We ran r²SCAN+U on FeSbO4 (iron antimonate) (#65) and found that its vibrational free energy F_vib at T = 50 K is 73 meV/atom, its vibrational free energy F_vib at T = 100 K is 72 meV/atom, its vibrational free energy F_vib at T = 200 K is 65 meV/atom, its vibrational free energy F_vib at T = 298 K is 52 meV/atom, its vibrational free energy F_vib at T = 600 K is -25 meV/atom and its vibrational free energy F_vib at T = 1000 K is -181 meV/atom.
When ScCuBa2O4 (#123) is calculated with r²SCAN, the high-frequency dielectric constant ε∞ is 4.45, the ionic part of the relative permittivity is 13.9, the refraction index is 2.11, the linear birefringence is 0.007, the reflectivity below the band gap is 0.127 and the electronic dipole polarizability is 17.3 Å³ per formula unit.
When CdBeSi2As4 (#82) is calculated with r²SCAN (remark: signs depend on the cell's orientation), the electronic contribution to the Pockels coefficient r63 is 2.52 pm/V, the electronic contribution to the Pockels coefficient r41 is 2.44 pm/V, the electronic contribution to the Pockels coefficient r51 is 0.28 pm/V and the electronic contribution to the Pockels coefficient r13 is 0.29 pm/V.
When IrSbSe4 (C2/m) (at 300 K) is calculated with r²SCAN+rVV10, the κph is 17 W m-1 K-1, the isotope-pure lattice thermal conductivity (LTC) is 17 W m-1 K-1, the lattice thermal conductivity κL for 100 nm grains is 9.2 W m-1 K-1, the lattice thermal diffusivity αL is 10 mm²/s, the isochoric heat capacity per unit volume is 1.64 MJ/(m³ K) and the specific-heat-weighted anharmonic phonon linewidth in percent of frequency is 0.48.
We ran r²SCAN + spin-orbit coupling on hole carriers in Cu2GeSe3 (copper germanium selenide) (#9) (remark: The undoped crystal's own electrons and holes change the coefficient by 10 μV/K or more up to 10¹⁹ per cm³ at 300 K, up to 10²⁰ at 600 K and up to 10²⁰ at 900 K, and the second set's often at heavier doping and lower temperature too. Those values, of which some even have their sign reversed, hang on the gap, and on giving electrons and holes the same relaxation time. r2SCAN usually makes a gap too narrow. HSE06 gives these bands a gap of 0.42 eV) and found that its Seebeck coefficient at 300 K and a carrier concentration of 1e+18 cm⁻³ is -5 uV/K, its Seebeck coefficient at 300 K and a carrier concentration of 1e+19 cm⁻³ is 205 uV/K, its Seebeck coefficient at 300 K and a carrier concentration of 1e+20 cm⁻³ is 140 uV/K and its Seebeck coefficient at 300 K and a carrier concentration of 1e+21 cm⁻³ is 56 uV/K.
When TaYbSr2O6 (#14) (at a temperature of 600 K) is calculated with r²SCAN, the κ_lat (a axis) is 2.0 W m-1 K-1, the lattice thermal conductivity along the b axis is 2.0 W m-1 K-1 and the κ_lat (c axis) is 2.1 W m-1 K-1.
We ran r²SCAN on Ni13Dy3B2 (#191) and found that its rms displacement of Dy along c at 298 K is 0.079 Å, its rms displacement of Dy perpendicular to c at 298 K is 0.075 Å, its rms displacement of Ni along c at 298 K is 0.068 Å, its rms displacement of Ni perpendicular to c at 298 K is 0.076 Å, its rms displacement of B along c at 298 K is 0.069 Å and its rms displacement of B perpendicular to c at 298 K is 0.078 Å.
When electrons in KBS2 (R-3c) is calculated with HSE06 + spin-orbit coupling, the Seebeck coefficient at 300 K and a carrier concentration of 1e+18 cm⁻³ is -721 uV/K, the Seebeck coefficient at 300 K and a carrier concentration of 1e+19 cm⁻³ is -522 uV/K, the Seebeck coefficient at 300 K and a carrier concentration of 1e+20 cm⁻³ is -324 uV/K and the Seebeck coefficient at 300 K and a carrier concentration of 1e+21 cm⁻³ is -123 uV/K.